Crystal; Case; Theory; Remark; Smallest-magnitude principal value of the ¹¹⁵In hyperfine tensor [MHz]; A(¹¹⁵In) principal value (second largest in magnitude) [MHz]; Largest-magnitude principal value of the ¹¹⁵In hyperfine tensor [MHz]
c-indium(III) oxide; O_i-O_i pair, charge +1, spin 1/2, about C1 symmetry, nucleus: In with 6 O at 2.09 to 2.23 Å, 2.2 Å from the atom with the most spin; HSE06 hybrid DFT; the isotropic part lacks core polarization; -30.1; -31.3; -33.7